| Formula | Case | Method | Remark | Relative energy with respect to the ferroelectric Pca2_1 film [meV per formula unit] |
|---|---|---|---|---|
| Ba-substituted polar orthorhombic HfO2 with Ba on 3.12% of cation sites and 1.56% of the O sites vacant to compensate it | epitaxially strained to the (001) plane of the polar phase at 0% biaxial strain, in its own lowest-energy orientation, single Hf31BaO63 SQS | HSE06 on r²SCAN+rVV10 geometries | not checked against measurements | 0.0 |
| Sr-substituted polar orthorhombic ZrO2 with Sr on 3.12% of cation sites and 1.56% of the O sites vacant to compensate it | epitaxially strained to the (111) plane of the polar phase at +2% biaxial strain, in its own lowest-energy orientation, single Zr31SrO63 SQS | HSE06 on r²SCAN+rVV10 geometries | not checked against measurements | 0.0 |
| P21/c-HfO2 | epitaxially strained to the (111) plane of the polar phase at 0% biaxial strain, in its own lowest-energy orientation | r²SCAN+rVV10 | not checked against measurements; the monoclinic phase is strongly distorted | 47.1 |
| antipolar orthorhombic (Pbca) ZrO2 with Si on 6.25% of the cation sites | clamped to the polar phase's (111) plane at +1% biaxial strain, in its own lowest orientation, one quasi-random Zr30Si2O64 cell | HSE06 on r²SCAN+rVV10 geometries | not checked against measurements; the polar phase is strongly distorted | 53.7 |